DFT results

| Compound | Symmetry | System | Method | Remark | Result | experimental value |
|---|---|---|---|---|---|---|
| CaMgPb | Pnma | - | r2SCAN+rVV10 | - | shear modulus 32 GPa; elastic modulus 77 GPa | - |
| Hg3SeS2 | Cc | (101) surface | r2SCAN+rVV10 | - | surface formation energy 0.3 J/m2 | - |
| As3O12RbZr2 | R-3c | - | r2SCAN | - | magnetic moment 0.0 μB per atom | - |
| Al4Fe3 | I4/mmm | - | r2SCAN | - | formation energy per atom -0.2 eV atom⁻¹ | - |
| Au2CaMg4 (701) surface | P42/mnm | - | r2SCAN | - | workfunction 3.4 eV | - |
| In31S16Te32Y | Cm | - | HSEsol | - | volume 32 Å^3/atom | - |
| KO9U3 | P6/mmm | - | r2SCAN | - | formation energy per atom -3.2 eV atom⁻¹ | - |
| LaRh6Sb4 (30-31) surface | P-6m2 | - | r2SCAN | - | surface formation energy 1.2 J/m2 | - |
| CsWCl6 | C2/c | - | r2SCAN | - | ρ_calc 3.71 g cm⁻³; energy relative to competing phases -14 meV atom⁻¹; cohesive energy 3.49 eV atom⁻¹ | density = 3.82 g/cm³ (single crystal) |
| Er2Zr3Sn4 | P63/mcm | (10-12) surface | r2SCAN | - | workfunction 3.5 eV | - |
| HgO32Sr3V12 | C2/m | - | r2SCAN+U | the magnetic order is undecided | magnetic moment 0.0 μB per atom | - |
| RuO2 (ruthenia) | Pa-3 | - | r2SCAN | - | largest atomic magnetic moment 0.57 μ_B; magnetisation μ0M 0.00 T; absolute DOS spin polarization at EF 0.00 %; energy change from FM to the most stable non-FM ordering -6 meV per magnetic atom | - |